DFT results

Compound & Symmetry & Case & Method & Remark & Result \\
\hline
orthorhombic NiPt$_{6}$Mn$_{2}$ & #69 & - & GGA-PBEsol & not the ground state & lattice constant a 3.862 Å; lattice parameter b 11.27 Å; cell length c 11.58 Å; ρ$_{calc}$ 17.64 g cm⁻³; mean NN distance 2.604 Å; closest atom–atom distance 2.583 Å \\
rhombohedral Tl$_{2}$BaS$_{2}$ & #166 & point defect $\mathrm{Cd_{Tl}}$, 1 of 14 replaced & BEEF-vdW & - & total spin moment per cell 0.999 μB; largest local magnetic moment (spin contribution) 0.142 μB \\
tetragonal AuZr$_{4}$As & #124 & (101) face, 6.3-Å-thick slab & HSE12s+SOC & doubtful: it includes the strain energy of another functional's geometry & surface energy γ 1.7 J m-2 \\
rhombohedral AlB$_{3}$As$_{4}$ & #160 & (11$\bar{2}$0) face, 8.7-Å-thick slab & DFT-LDA & - & computed minimum vertical band gap 0.684 eV \\
tetragonal AlTiZrSc & #129 & neutral point defect $\mathrm{Zr_{Al}}$, 32-atom supercell, elemental reference states & r2SCAN+SOC & - & defect formation enthalpy ΔH$_{f}$ 1.7 eV \\
orthorhombic Ni$_{3}$Pd$_{2}$Co$_{2}$ & #44 & - & DFT-LDA & - & DOS within ~0.2 eV of E$_{F}$ 1.161 states/eV per atom; DOS spin polarization near E$_{F}$ -74.46 %; largest local magnetic moment (spin contribution) 1.785 μB \\
HfZrV2Se8 & C2/m & - & rVV10 & - & DOS within ~0.4 eV of E$_{F}$ 0.559 states/eV per atom; largest local magnetic moment (spin contribution) 1.267 μB \\
tetragonal TaZr$_{5}$Ge$_{4}$ & #83 & neutral point defect $\mathrm{V_{Zr}}$ (4-fold site), 30-atom supercell, elemental reference states & PET-MAD-S 1.6 (machine-learned potential) & - & defect formation enthalpy ΔH$_{f}$ 2.5 eV \\
orthorhombic Pt$_{3}$Fe$_{5}$ & #65 & point defect $\mathrm{Pd_{Pt}}$ (next to 8 Fe and 4 Pt), 1 of 12 replaced & r²SCAN & - & lattice constant a 7.374 Å; lattice parameter b 7.630 Å; cell length c 3.851 Å; avg. dopant–NN distance (12 neighbors) 2.681 Å; volume change per atom -0.184 % \\
tetragonal ZrTiCrN$_{3}$ & #107 & - & PET-OMat-S (machine-learned potential) & - & K$_{0}$ 225 GPa \\
MgHg2Se3 & Imm2 & - & HSE & - & computed minimum vertical band gap 0.926 eV \\
hexagonal CuEuSb & #194 & neutral point defect $\mathrm{Cu_{Sb}}$, 24 atoms per supercell & GGA-PBEsol & - & total spin moment per cell 56 μB; largest local magnetic moment (spin contribution) 6.830 μB \\
orthorhombic Zn$_{2}$Pd$_{5}$Si & #55 & - & GGA-PBEsol & - & K$_{0}$ 182 GPa \\
Mg3La4Ge & P4/mmm & Cd substituting for Mg (14-fold site), 1 in 12 & GGA-PBEsol & - & DOS within ~0.4 eV of E$_{F}$ 0.971 states/eV per atom \\
hexagonal In$_{3}$AgAu$_{2}$Ca$_{3}$ & #189 & - & PET-OMat-S (machine-learned potential) & - & cell volume per atom 25 A^3/atom \\
monoclinic Nb$_{3}$B$_{4}$ & #12 & point defect $\mathrm{Ag_{Nb}}$ (12-fold site), 1 of 15 replaced & PET-MAD-S 1.6 (machine-learned potential) & - & energy of substitution 5.1 eV \\
tetragonal AlPd$_{3}$La$_{2}$Si$_{4}$ & #115 & - & r²SCAN & - & DOS within ~0.4 eV of E$_{F}$ 0.316 states/eV per atom \\
cubic InAuZr & #216 & - & r2SCANh & - & E$_{onset}$ (α = 10 μm⁻¹) 1.427 eV; reflectivity at 589 nm 51.22 %; real refractive index (589 nm) 5.317; Im(ñ) at 589 nm 1.923; real refractive index (193 nm) 1.729; Im(ñ) at 193 nm 2.341 \\
orthorhombic Ga$_{4}$Pt$_{5}$Ba$_{2}$ & #69 & - & r²SCAN & - & DOS within ~0.4 eV of E$_{F}$ 0.371 states/eV per atom \\
tetragonal Ni$_{6}$CrSb & #123 & neutral point defect $\mathrm{V_{Ni}}$ (next to 4 Cr and 8 Ni), 32 atoms per supercell & GGA-PBEsol & - & DOS within ~0.4 eV of E$_{F}$ 1.036 states/eV per atom; DOS spin polarization near E$_{F}$ 36.64 %; total spin moment per cell 8.942 μB; largest local magnetic moment (spin contribution) 1.876 μB \\
trigonal Al$_{2}$GaP$_{3}$ & #157 & point defect $\mathrm{Ge_{Ga}}$, 1 of 6 replaced & HSE & doubtful: it includes the strain energy of another functional's geometry & energy of substitution 1.9 eV \\
hexagonal Bi$_{3}$Se$_{3}$O & #176 & - & r2SCAN+rVV10 & - & computed energy gap 0.0 eV \\
Pt$_{2}$Ir & - & (10$\bar{1}$0) slab, roughly 12 Å in thickness, a {211} face of the cubic parent, outermost platinum substituted with palladium & HSE & - & DOS within ~0.2 eV of E$_{F}$ 0.950 states/eV per atom \\
Mg14InSn & P4/mmm & neutral N interstitial, 32-atom cell & r2SCAN+rVV10+SOC & - & DOS within ~0.4 eV of E$_{F}$ 0.372 states/eV per atom \\